Simulation summary

DFT (r2SCAN) gives neutral hydrogen at an interstitial site in Cu9ZnGa2 (space group P4/mmm, tetragonal) (48-atom cell) a density of states within about 0.4 eV of the Fermi energy of 0.266 states/eV per atom. DFT (r2SCAN) predicts that a neutral Ga vacancy (site 2 of 2) in Ag2Ga3Al6 (space group R-3m) (44-atom cell) has a density of states within about 0.4 eV of the Fermi energy of 0.351 states/eV per atom.